[r2SCAN+rVV10] initially unpassivated aluminum (100) surface with oxygen adsorbed to an areal density of 18.9 atoms/nm², 1.27 nm² supercell (remark: a rebuilt layer, which a real surface needn't reach): mean Bader charge (added O bonded to 3 Al) = -1.75 e, mean O-Al bond length (added O bonded to 3 Al) = 1.834 Å
[r2SCAN+rVV10] AlN(10-10), with one F on each top Al and one H on each top N, after adsorbing 4.3 HF per nm², 0.93 nm² supercell (remark: a rebuilt layer, which a real surface needn't reach): mean Bader charge (added F bonded to 1 Al) = -0.88 e, mean F-Al bond length (added F bonded to 1 Al) = 1.674 Å
[r2SCAN+rVV10] HBr/m-HfO2(-111) at a coverage of 6.9 HBr per nm², starting from the clean surface, 1.31 nm² supercell (remark: a rebuilt layer, which a real surface needn't reach): mean Bader charge (added Br bonded to 2 Hf) = -0.62 e, mean Br-Hf bond length (added Br bonded to 2 Hf) = 2.743 Å
[r2SCAN+rVV10] initially bare wurtzite ZnO(10-10) with 1.5 × 10¹⁴ O cm⁻² each replaced by 2 F, 1.34 nm² supercell: mean Bader charge (added F bonded to 3 Zn) = -0.78 e, mean F-Zn bond length (added F bonded to 3 Zn) = 2.039 Å
[r2SCAN+rVV10] Si3N4(0001) (β phase, starting termination 6.0 F/nm² and 6.0 NH/nm², then N → 3 F at 2.7 sites/nm²), 1.50 nm² supercell (remark: a rebuilt layer, which a real surface needn't reach; this coverage is unstable against its neighbours, or a lower structure was missed): mean Bader charge (added F bonded to 1 Si) = -0.87 e, mean F-Si bond length (added F bonded to 1 Si) = 1.590 Å
[r2SCAN+rVV10] (110) face of Mo carrying half a monolayer of O adatoms in threefold hollows with 2×1 periodicity, following adsorptive uptake of 3.6 Cl per nm², 1.12 nm² supercell (remark: a rebuilt layer, which a real surface needn't reach): mean Bader charge (added Cl bonded to 3 Mo) = -0.55 e, mean Cl-Mo bond length (added Cl bonded to 3 Mo) = 2.569 Å
[r2SCAN+rVV10] Si(111) with a full top-site H termination (one H per top Si atom) after adsorbing 5.2 HF per nm², 1.15 nm² supercell (remark: a rebuilt layer, which a real surface needn't reach): mean Bader charge (added H bonded to 1 Si) = -0.66 e, mean H-Si bond length (added H bonded to 1 Si) = 1.487 Å
[r2SCAN+rVV10] initially bare α-quartz SiO2(0001), closed by siloxane bridges, after replacing 7.0 O per nm² by 2 F each, 1.44 nm² cell (remark: a rebuilt layer, which a real surface needn't reach): mean Bader charge (added F bonded to 1 Si) = -0.86 e, mean F-Si bond length (added F bonded to 1 Si) = 1.568 Å
[r2SCAN+rVV10] surface formed by adsorbing HCl on bare GaN(10-10) at an areal density of 6.1 nm⁻², 0.99 nm² supercell: mean Bader charge (added Cl bonded to 1 Ga) = -0.61 e, mean Cl-Ga bond length (added Cl bonded to 1 Ga) = 2.154 Å
[r2SCAN+rVV10] initially unpassivated platinum (111) surface with iodine adsorbed to an areal density of 7.5 atoms/nm², 0.80 nm² supercell (remark: a rebuilt layer, which a real surface needn't reach; r2SCAN+rVV10's magnetism here may be an artefact): mean Bader charge (added I bonded to 2 Pt) = 0.06 e, mean I-Pt bond length (added I bonded to 2 Pt) = 2.620 Å
[r2SCAN+rVV10] ZrO2(-111) (monoclinic, initially bare) after O → S substitution at 3.0 nm⁻², 1.33 nm² supercell: mean Bader charge (added S bonded to 3 Zr) = -1.19 e, mean S-Zr bond length (added S bonded to 3 Zr) = 2.610 Å
[r2SCAN+rVV10] fluorinated α-Al2O3(0001), with 15.3 bridging F per nm², after replacing 2.2 O per nm² by 2 F each, 1.37 nm² cell (remark: a rebuilt layer, which a real surface needn't reach): mean Bader charge (added F bonded to 2 Al) = -0.89 e, mean F-Al bond length (added F bonded to 2 Al) = 1.823 Å
[r2SCAN+rVV10] surface formed by adsorbing HF on bare MgO(100) at an areal density of 5.7 nm⁻², 1.41 nm² supercell (remark: a rebuilt layer, which a real surface needn't reach): mean Bader charge (added F bonded to 3 Mg) = -0.92 e, mean F-Mg bond length (added F bonded to 3 Mg) = 2.014 Å
[r2SCAN+rVV10] hydroxylated bixbyite In2O3(111) (3.4 bridging OH/nm²) after adsorption of 0.6 HCl/nm², 1.78 nm² supercell (remark: a rebuilt layer, which a real surface needn't reach): mean Bader charge (added Cl bonded to 2 In) = -0.70 e, mean Cl-In bond length (added Cl bonded to 2 In) = 2.717 Å
[r2SCAN+rVV10] hydroxylated β-Ga2O3(010), with 5.8 terminal OH and 5.8 bridging OH per nm², after replacing 5.8 OH per nm² by Cl, 1.37 nm² cell: mean Bader charge (added Cl bonded to 1 Ga) = -0.62 e, mean Cl-Ga bond length (added Cl bonded to 1 Ga) = 2.232 Å
[r2SCAN+rVV10] initially bare anatase TiO2(101), after adsorbing 3.4 HBr per nm², 1.16 nm² cell: mean Bader charge (added Br bonded to 1 Ti) = -0.54 e, mean Br-Ti bond length (added Br bonded to 1 Ti) = 2.450 Å
[r2SCAN+rVV10] hydroxylated rutile SnO2(110), with 4.7 terminal OH and 4.7 bridging OH per nm², after replacing 9.3 OH per nm² by Cl, 1.29 nm² supercell (remark: sensitive to the slab's thickness): mean Bader charge (added Cl bonded to 1 Sn) = -0.57 e, mean Cl-Sn bond length (added Cl bonded to 1 Sn) = 2.330 Å
[r2SCAN+rVV10] initially clean amorphous InGaZnO4 after adsorption of 1.7 HF/nm², 1.16 nm² supercell (remark: a rebuilt layer, which a real surface needn't reach; one patch of a glass that a learned potential made): mean Bader charge (added F bonded to 1 Ga, 1 In and 1 Zn, with at least one of those over 0.6 Å above it) = -0.79 e, mean F-In bond length (added F bonded to 1 Ga, 1 In and 1 Zn, with at least one of those over 0.6 Å above it) = 2.186 Å, mean F-Zn bond length (added F bonded to 1 Ga, 1 In and 1 Zn, with at least one of those over 0.6 Å above it) = 2.048 Å, mean F-Ga bond length (added F bonded to 1 Ga, 1 In and 1 Zn, with at least one of those over 0.6 Å above it) = 2.105 Å